Calculated properties

r2SCAN+rVV10 predicts that a free-standing cubic (P-43m) HfO₂(111) slab with 5 cation layers (at +3% biaxial strain, bare, held to its symmetry) (remark: not checked against measurements; keeps its phase only while its symmetry is held; the k-mesh can miss a band edge) has an electron affinity (EA) based on the bulk conduction band edge, on the face with positive polarisation charge of 2.64 eV and an electron affinity from the bulk CBM at the negative polar surface of 2.60 eV. r2SCAN+rVV10 predicts that a free-standing (101) film of 8 cation layers cut from polar orthorhombic (Pca21) Hf0.5Zr0.5O2 (polar axis c, Hf and Zr in alternate planes, with 3 H2O taken up on each face per 37 Å² cell) (remark: not checked against measurements; it may have no barrier to the lower form; sensitive to the arrangement of H; only metastable; the k-mesh can miss a band edge) has an electron affinity (EA) based on the bulk conduction band edge, on the face with positive polarisation charge of 0.11 eV and an electron affinity from the bulk CBM at the negative polar surface of 2.96 eV. r2SCAN+rVV10 predicts that a Pca2_1 ZrO₂ (101) slab in vacuum (4 cation layers) (polarization along c, per 37 Å² cell: 3 H₂O on each side, 1 H⁺ removed from the positive side and added to the negative side) (remark: not checked against measurements; sensitive to the arrangement of H; the k-mesh can miss a band edge) has an electron affinity (EA) based on the bulk conduction band edge, on the face with positive polarisation charge of 1.17 eV and an electron affinity from the bulk CBM at the negative polar surface of 1.53 eV.